Task: estimate the r2SCAN result for Cu2P2Th in P-3m1, #164.
Answer: mean Bader charge (Th) 1.97 e, mean Bader charge (Cu) 0.25 e and mean Bader charge (P) -1.23 e

Task: estimate the r2SCAN result for Ge2S3Sc6Te in C2/m, #12.
Answer: mean Bader charge (Sc) 1.62 e, mean Bader charge (Ge) -1.88 e, mean Bader charge (Te) -1.31 e and mean Bader charge (S) -1.55 e

Task: estimate the r²SCAN+rVV10 result for AgAuBi2Rb4 in C2/m, #12.
Answer: mean Bader charge (Rb) 0.72 e, mean Bader charge (Ag) -0.32 e, mean Bader charge (Au) -0.73 e and mean Bader charge (Bi) -0.92 e

Task: estimate the r2SCAN result for La3Pt4Zn7 in C2/m.
Answer: mean Bader charge (La) 1.57 e, mean Bader charge (Pt) -1.38 e and mean Bader charge (Zn) 0.12 e

Task: estimate the r²SCAN+U result for MnO7P2 in P-1, #2.
Answer: mean Bader charge (Mn) 2.17 e, mean Bader charge (P) 3.91 e and mean Bader charge (O) -1.43 e

Task: estimate the r2SCAN result for C4OTi5 in Immm, #71.
Answer: mean Bader charge (Ti) 1.79 e, mean Bader charge (C) -1.89 e and mean Bader charge (O) -1.42 e

Task: estimate the r2SCAN result for As2CaPd2 in P4/mmm, #123.
Answer: mean Bader charge (Ca) 1.47 e, mean Bader charge (Pd) -0.27 e and mean Bader charge (As) -0.47 e

Q: What does r²SCAN+rVV10 give for C8H16Cl6O5Re2 in P-1?
A: The mean Bader charge (Re) is 2.51 e, the mean Bader charge (H) is 0.05 e, the mean Bader charge (C) is 0.20 e, the mean Bader charge (O) is -0.91 e and the mean Bader charge (Cl) is -0.48 e.